Calculated properties

VF5(OH)⁻ (aq), octahedral, spin multiplicity 1
functional: ωB97M-V/SMD//B3LYP-D4 with no outer waters
smallest V–F Wiberg bond index (WBI): 0.66
highest Wiberg bond index (WBI) between V and F: 0.76
bond order between vanadium and coordinated OH⁻ from Wiberg analysis: 1.11